DFT results

| Compound | Space group | System | lab value | Theory | Result |
|---|---|---|---|---|---|
| V15SbSi8O56 | R3 | - | - | HSE06 | theoretical band gap with spin-orbit coupling 3.92 eV |
| Ti$_{3}$Zr$_{12}$AuPb$_{16}$O$_{48}$ | P1 | - | - | r²SCAN | volume 14 Å³/atom |
| Mo$_{40}$B$_{24}$P | P422 | spin polarization neglected | - | r²SCAN | formation energy -0.3 eV/atom |
| Pb$_{2}$SeI$_{2}$ | R$\bar{3}$m | - | - | the RPA on parting layers (on PBEsol's orbitals, with r2SCAN+rVV10's spacing and relaxation) | exfoliation energy by the RPA 10.4 meV/Å² |
| N$_{4}$S$_{4}$O$_{2}$ | P2$_{1}$/c | - | - | r2SCAN+rVV10 | shear modulus 9 GPa; Young's modulus 22 GPa |
| nickel orthotitanate | P4$_{1}$22 | (1 1 0) facet | - | r²SCAN | ionization potential 5.0 eV |
| Co$_{2}$NaB$_{2}$ | I4/mmm | elements: metals | - | r²SCAN | energy of the cheapest swap of two unlike atoms 2.89 eV |
| LaPbO$_{2}$Cl | I4mm | - | - | r2SCAN+rVV10 | shear modulus 26 GPa; Young's modulus 65 GPa |
| C14 Mn$_{2}$Nb | - | (10$\bar{1}$0) facet | - | RPBE | adsorption energy of H by RPBE -0.86 eV; adsorption energy of CH3 by RPBE 0.08 eV; adsorption energy of H less that of CH3 by RPBE -0.93 eV |
| Ir$_{3}$Ni$_{5}$ | Cmmm | neutral Ir-site vacancy, in the iridium-rich limit | - | r²SCAN | formation energy 1.4 eV |
| AlFe$_{3}$Nb$_{2}$ | P6$_{3}$/mmc | (11$\bar{2}$2) facet | - | r²SCAN | work function 4.1 eV |
| chalcopyrite copper aluminum disulfide | - | neutral Cu-site vacancy | - | r2SCAN with the RPA's correction | energy of a vacancy of Cu with the RPA's correction 1.04 eV |
| L12 Ga$_{3}$Sc | - | - | - | r²SCAN | formation energy -0.5 eV/atom |
| tungsten trioxide | P2$_{1}$/c | - | WO3 (yellow, P21/c): formation enthalpy = -840 kJ/mol (298 K) | r²SCAN | formation energy -2.3 eV/atom |
| PbSrS$_{2}$ | R$\bar{3}$m | - | - | r²SCAN | energy of the cheapest swap of two unlike atoms -0.18 eV |
| GaCo$_{4}$Mn$_{3}$ | Im$\bar{3}$m | - | - | r²SCAN | largest atomic moment 3.01 μB; magnetisation 1.54 T; size of the spin polarisation at Fermi level 70 %; lead of parallel spins over the best other order 46 meV per magnetic atom |
| Mg2GaPN4 | Pmn21 | neutral N vacancy | - | r²SCAN | change of the net moment by a vacancy 1 μB |
| NiHfGe | Pnma | temperature: 300, doping: 20 | - | r2SCAN with spin-orbit coupling | conductivity mass with 10²⁰ electrons per cm³ at 300 K 0.44 mₑ; conductivity mass with 10²⁰ holes per cm³ at 300 K 0.50 mₑ |
| Cu$_{2}$GeTe$_{2}$S | Imm2 | - | - | r²SCAN | theoretical band gap 0.0 eV |
| NbTi$_{2}$C | C2/m | (1 1 $\bar{2}$) facet | - | r²SCAN | work function 4.2 eV |
| strontium thiogallate | Fddd | - | band gap = 4.4 eV (orthorhombic) | HSE06 | theoretical band gap 4.0 eV |
| Pd$_{4}$Ca$_{2}$As$_{3}$ | I$\bar{4}$m2 | (0 0 1) facet | - | PBEsol | surface energy 0.9 J/m2 |
| Ta6Nb | R-3 | - | - | r²SCAN | magnetic moment 0.0 μB/atom |
| Al$_{4}$Hf$_{2}$C$_{5}$ | P6$_{3}$mc | - | - | r²SCAN | magnetic moment 0.0 μB/atom |